{"compound": "PtNiSi2", "space_group": "No. 26", "system": "(010) face, 11.5 Å film", "method": "LDA", "average nearest-neighbor distance [Å]": 2.291, "slab thickness between the outermost nuclei [Å]": 10.14, "closest atom–atom distance [Å]": 2.240}
{"compound": "In2SeS", "space_group": "R3m", "system": "sheet, 1 layer", "method": "PBE+rVV10L", "remark": "doubtful", "VBM depth below vacuum [eV]": 6.12}
{"compound": "ordered Sc0.5In0.25Al0.25N", "space_group": "No. 166", "system": "(11-20) face, 4.7 Å film", "method": "PBEsol", "VBM depth below vacuum [eV]": 3.88}
{"compound": "ordered Zn0.5Hg0.5S0.5Se0.5", "space_group": "No. 160", "system": "silver substituting for zinc, 25% Ag", "method": "PBEsol", "lattice parameter along the a axis [Å]": 4.092, "c-axis length [Å]": 20.01, "average distance from the dopant site to its 4 nearest neighbors [Å]": 2.515, "relative change in mean atomic volume [%]": 1.269}
{"compound": "TiSi", "space_group": "Cmmm", "system": "(100) surface, 7.3 Å film", "method": "SevenNet-l3i5 (machine-learned potential)", "γ_surf [J/m²]": 1.39}
{"compound": "orthorhombic tungsten diphosphide", "method": "PBE", "ΔHf [eV per atom]": -0.40}
{"compound": "ordered Ta0.5Nb0.5As0.5P0.5", "space_group": "No. 44", "system": "(010) face, 3.4 Å film", "method": "SevenNet-0 (machine-learned potential)", "γ_surf [J/m²]": 1.54}
{"compound": "BiSbTe4", "space_group": "No. 12", "system": "(010) face, 4.6 Å film", "method": "PBEsol", "average nearest-neighbor distance [Å]": 2.811, "slab thickness between the outermost nuclei [Å]": 2.432, "closest atom–atom distance [Å]": 2.763}
{"compound": "hafnium mononitride", "space_group": "No. 194", "system": "(10-10) face, 8.2 Å film", "method": "MS2", "remark": "doubtful: it includes the strain energy of another functional's geometry", "γ_surf [J/m²]": 2.37}
{"compound": "CsFeS2", "space_group": "No. 44", "system": "phosphorus substituting for sulfur (6-fold site), 1 in 16", "method": "B3LYP", "remark": "doubtful", "calculated width of the largest electronic gap close to EF [eV]": 1.074}
{"compound": "ZrSnS2Se2", "space_group": "No. 156", "system": "iron substituting for tin (next to 6 S), 1 in 6", "method": "rev-vdW-DF2", "remark": "doubtful: the moment doesn't fit the electron count, so bands are partly filled on this k-mesh", "calculated HOMO-LUMO gap [eV]": 0.000}
{"compound": "fcc copper", "system": "(111) face, 16.8 Å film", "method": "PBE", "average DOS within approximately ±0.2 eV of the Fermi level [states/eV per atom]": 0.321}
{"compound": "CuBS2", "space_group": "No. 122", "system": "(110) face, 5.3 Å film", "method": "revTPSS", "VBM depth below vacuum [eV]": 5.60}
{"compound": "TaZrCu", "space_group": "No. 107", "method": "PBEsol", "average DOS within approximately ±0.4 eV of the Fermi level [states/eV per atom]": 0.883}
{"compound": "zinc-blende Si0.5Ge0.5", "space_group": "No. 216", "method": "GFN1-xTB (tight binding)", "volume [A^3/atom]": 23.1}
{"compound": "B1 niobium monocarbide", "method": "PW91", "average DOS within approximately ±0.4 eV of the Fermi level [states/eV per atom]": 0.355}